LiTaO3 in Cmcm, orthorhombic, -3% biaxial strain in the (100) plane by PET-OMAD-S (machine-learned potential) -> lowest optical phonon frequency at Γ (imaginary shown as negative) 72.39 cm-1
B2 CsAu by GLLB-SC -> calculated smallest direct gap 3.508 eV